First-principles data

[optB88-vdW//rev-vdW-DF2] PH3(ads) on hex. MoSi2(10-11) (Si-term.) (remark: the same calculation in rev-vdW-DF2 missed its lab check): adsorption energy (negative if bound) = -0.95 eV
[one-shot HSE06 on r²SCAN+rVV10 orbitals and geometries] a free-standing (100) film of 6 cation layers cut from antipolar orthorhombic (Pbca) Hf0.5Zr0.5O2, indexed on a 10.0 × 5.2 × 5.1 Å cell, Hf and Zr in alternate planes, with 2 NH3 taken up on each face per 27 Å² cell (remark: not checked against measurements; sensitive to the arrangement of H; the k-mesh can miss a band edge): ionisation energy (mean of both faces) = 5.37 eV